Computed values

We ran rMS-RPBEl on neutral N in an interstitial position (Nᵢ) in tetragonal CuNi₅Te₈ (#119) (supercell of 28 atoms) and found that its DOS within ~0.4 eV of EF is 0.553 states/eV per atom. When Sn at the Ge position (SnGe) in hexagonal Zr₃Nb₂Ge₃ (#193) (1/12 substitution) is calculated with GGA-PBEsol, the DOS within ~0.4 eV of EF is 0.595 states/eV per atom. We ran HSE06 on Ru substituting for Fe in SrSc2FeO6 (R-3) (1 in 4) and found that its DOS within ~0.4 eV of EF is 0.102 states/eV per atom, its spin polarization ratio near the Fermi energy is 100 %, its net spin magnetization integrated over the cell is 16 μB and its largest atomic spin magnetic moment is 3.811 μB. When K substituting for Sr (next to 6 Ba and 8 Sr) in Ba3Sr4 (I4/mmm) (1 in 20) is calculated with GGA-PBEsol, the DOS within ~0.4 eV of EF is 1.377 states/eV per atom. We ran r²SCAN on Si substituting for Ti (11-fold site) in Ti2Sn (P63/mmc) (1 in 24) and found that its DOS within ~0.4 eV of EF is 0.814 states/eV per atom. When modified-fluorite RuO₂ is calculated with revTPSS, the DOS within ~0.4 eV of EF is 0.537 states/eV per atom. When TiRh4Zn2Ge (P4/mmm) is calculated with r²SCAN, the DOS within ~0.4 eV of EF is 0.319 states/eV per atom. When a neutral As vacancy in Sc5As3 (P63/mcm) (32-atom cell) is calculated with r²SCAN+SOC, the DOS within ~0.4 eV of EF is 0.810 states/eV per atom. When In substituting for Au in TiAu4 (C2/m) (1 in 24) is calculated with MN15-L (remark: doubtful: the average over energy may be far from the value at the Fermi level itself, and can even change the other way), the DOS within ~0.4 eV of EF is 0.673 states/eV per atom. We ran r²SCAN+rVV10 on the neutral Ni vacancy (VNi) in tetragonal PtPd₄Ni₄ (#139) (supercell of 27 atoms) and found that its DOS within ~0.4 eV of EF is 0.995 states/eV per atom, its spin polarization ratio near the Fermi energy is -65.60 %, its net spin magnetization integrated over the cell is 15.65 μB and its largest atomic spin magnetic moment is 1.097 μB. When Co substituting for Cu in LaCu2Al3 (P6/mmm) (1 in 18) is calculated with r²SCAN-L, the DOS within ~0.4 eV of EF is 0.346 states/eV per atom. When a neutral Al antisite on the Se site (AlSe) (site 1 of 4) in orthorhombic GaAl₄Se₇ (#31) (supercell of 24 atoms) is calculated with HISS, the DOS within ~0.4 eV of EF is 0.100 states/eV per atom. When P at the Sb position (PSb) in cubic CoZnSb (#216) (1/8 substitution) is calculated with rMS-RPBEl, the DOS within ~0.4 eV of EF is 0.701 states/eV per atom. We ran GGA-PBEsol on trigonal NaCu₄S₄ (#164) and found that its DOS within ~0.4 eV of EF is 0.269 states/eV per atom. We ran HSE06 on NaNi2In2 (P-1) and found that its DOS within ~0.4 eV of EF is 0.391 states/eV per atom, its Voigt–Reuss–Hill shear modulus is 19.19 GPa, its E_VRH is 51.55 GPa, its isotropic Poisson ratio (VRH) is 0.343, its polycrystalline longitudinal sound velocity is 3.609 km s⁻¹ and its transverse sound velocity vt of the polycrystalline aggregate is 1.763 km s⁻¹. We ran r²SCAN+SOC on orthorhombic Au₃SnBi₂ (#69) and found that its DOS within ~0.4 eV of EF is 0.432 states/eV per atom. We ran r²SCAN on the neutral Ba vacancy (VBa) in tetragonal Ba₂ZrMoO₆ (#139) (supercell of 30 atoms) and found that its DOS within ~0.4 eV of EF is 0.278 states/eV per atom, its spin polarization ratio near the Fermi energy is 79.28 %, its net spin magnetization integrated over the cell is 3.989 μB and its largest atomic spin magnetic moment is 1.125 μB. We ran r²SCAN+SOC on tetragonal Ba₃Ga₂ (#127) and found that its DOS within ~0.4 eV of EF is 1.120 states/eV per atom. When the neutral Ni vacancy (VNi) in tetragonal Zr₂RhNiCu₂In₂ (#115) (supercell of 32 atoms) is calculated with OFR2, the DOS within ~0.4 eV of EF is 0.582 states/eV per atom. We ran HSE03 on a neutral Sc vacancy (8-fold site) in Sc4BiSe2 (P21/m) (28-atom cell) and found that its DOS within ~0.4 eV of EF is 0.564 states/eV per atom. We ran WC on Pt substituting for V in V (Im-3m) (12.5% Pt) and found that its DOS within ~0.4 eV of EF is 1.163 states/eV per atom. When Al at the Mn position (AlMn) in orthorhombic MnTe₂ (#63) (1/8 substitution) is calculated with HSE06, the DOS within ~0.4 eV of EF is 0.269 states/eV per atom, the spin polarization ratio near the Fermi energy is 8.89 %, the net spin magnetization integrated over the cell is 2.942 μB and the largest atomic spin magnetic moment is 4.152 μB. We ran GGA-PBEsol on VNi3 (P63/mmc) and found that its DOS within ~0.4 eV of EF is 0.900 states/eV per atom, its Voigt–Reuss–Hill shear modulus is 107.0 GPa, its E_VRH is 279.8 GPa, its elastic stiffness constant C11 is 422.1 GPa, its elastic stiffness constant C12 is 169.2 GPa and its elastic stiffness constant C13 is 139.3 GPa. We ran r²SCAN+D3(BJ) on a neutral O interstitial in TiMoS3Se (R3m) (24-atom cell) and found that its DOS within ~0.4 eV of EF is 0.176 states/eV per atom.